Computed values

MnSO3 (manganese(II) sulfite) in P2_1/c, #14
functional: r2SCAN+U
mean Bader charge (Mn): 1.61 e
mean Bader charge (S): 2.59 e
mean Bader charge (O): -1.40 e

Ba6RhAs2Br3 in C2/m
functional: r2SCAN+rVV10
mean Bader charge (Ba): 1.30 e
mean Bader charge (Rh): -1.59 e
mean Bader charge (As): -1.83 e
mean Bader charge (Br): -0.86 e

Sr2Pd3GaAl4 in P-4m2, #115
functional: r2SCAN
mean Bader charge (Sr): 1.37 e
mean Bader charge (Pd): -2.22 e
mean Bader charge (Ga): -1.18 e
mean Bader charge (Al): 1.27 e

ordered LiIn0.5Al0.5Te2 in I-4, #82
functional: r2SCAN+rVV10
mean Bader charge (Li): 0.87 e
mean Bader charge (In): 0.86 e
mean Bader charge (Al): 2.02 e
mean Bader charge (Te): -1.16 e

C10H4BrFO3 in P212121
functional: r2SCAN+rVV10
mean Bader charge (C): 0.37 e
mean Bader charge (H): 0.15 e
mean Bader charge (O): -1.19 e
mean Bader charge (Br): 0.00 e
mean Bader charge (F): -0.69 e

PdAs2 (palladium diarsenide) in Pa-3, #205
functional: r2SCAN
mean Bader charge (Pd): -0.11 e
mean Bader charge (As): 0.06 e

TiPH in P-6m2, #187
functional: r2SCAN
mean Bader charge (Ti): 1.58 e
mean Bader charge (P): -1.13 e
mean Bader charge (H): -0.46 e

CePu3I8 in C2/m, #12
functional: r2SCAN+rVV10
mean Bader charge (Ce): 1.54 e
mean Bader charge (Pu): 1.40 e
mean Bader charge (I): -0.72 e

Zr5Ga2Al in I4/mcm, #140
functional: r2SCAN
mean Bader charge (Zr): 0.98 e
mean Bader charge (Ga): -1.61 e
mean Bader charge (Al): -1.67 e

Hg2(H4TeO6)(H6TeO6)·2H2O in P-1, #2
functional: r2SCAN+rVV10
mean Bader charge (Hg): 0.66 e
mean Bader charge (H): 0.64 e
mean Bader charge (Te): 3.47 e
mean Bader charge (O): -1.23 e

Ca3SnTe4 in P4/mmm
functional: r2SCAN+rVV10
mean Bader charge (Ca): 1.47 e
mean Bader charge (Sn): 0.73 e
mean Bader charge (Te): -1.29 e

ZrTi2Bi in Cmcm, #63
functional: r2SCAN
mean Bader charge (Zr): 1.10 e
mean Bader charge (Ti): 0.33 e
mean Bader charge (Bi): -1.76 e

Sr2Pd2In in Fdd2, #43
functional: r2SCAN
mean Bader charge (Sr): 1.32 e
mean Bader charge (Pd): -1.14 e
mean Bader charge (In): -0.36 e

Na4Sc3SbSe8 in R-3m, #166
functional: r2SCAN
mean Bader charge (Na): 0.86 e
mean Bader charge (Sc): 1.82 e
mean Bader charge (Sb): 1.13 e
mean Bader charge (Se): -1.25 e

Ba2Sr3Al5Sn in P-6m2, #187
functional: r2SCAN
mean Bader charge (Ba): 1.09 e
mean Bader charge (Sr): 1.26 e
mean Bader charge (Al): -0.74 e
mean Bader charge (Sn): -2.27 e

Sc4InSbN2 in P-6m2
functional: r2SCAN
mean Bader charge (Sc): 1.59 e
mean Bader charge (In): -1.17 e
mean Bader charge (Sb): -1.08 e
mean Bader charge (N): -2.04 e